First-principles data

Task: estimate the r²SCAN+rVV10 result for a full inhibitor layer of (dimethylamino)dimethyl(3,3,3-trifluoropropyl)silane (bound by SiMe2(C2H4CF3)(NMe2) + H* → SiC5H10F3* + C2H7N) on methylated amorphous SiO₂ with 2.8 × 10¹⁴ Si-CH₃/cm² and 1.4 × 10¹⁴ OH/cm² (SiOCH model) (A = 1.45 nm², θ = 0.7 molecules nm⁻²) (remark: another form might fill its gaps; one patch of a glass that a learned potential made; the slab may have a lower form).
Answer: fraction of the surface shadowed by the molecules' van der Waals spheres 0.30, largest pinhole diameter 8.3 Å and average height of each molecule's highest atom above the surface 3.5 Å

Q: What does r²SCAN+rVV10 give for an inhibitor layer of isopropanol (bound by iPrOH + OH* → C3H7O* + H2O) on amorphous Al₂O₃ with 7.2 OH/nm² (A = 1.11 nm², θ = 0.9 molecules nm⁻²) (remark: one patch of a glass that a learned potential made; the slab has a lower form)?
A: The fraction of the surface shadowed by the molecules' van der Waals spheres is 0.21, the largest pinhole diameter is 8.5 Å and the average height of each molecule's highest atom above the surface is 2.2 Å.